With SCAN, we obtain for cubic Ba2ZnSeO6 (Fm-3m) (on the lattice of Ba2ZnTeO6) a calculated band gap of 0.00 eV.